DFT results

WC predicts that PtNi (R-3m, #166) (fixed PtCu cell) has a magnetic moment of 0.51 μB/atom. Measurements on unstrained PtNi (disordered, Fm-3m) find a saturation moment per atom of 0.25 μB (disordered, vibrating sample magnetometer). PET-MAD-S 1.6 (machine-learned potential) predicts that HfNb2WN4 (Pmm2) (+1% biaxial strain in the (001) plane) has a volume of 10.8 Å³/atom.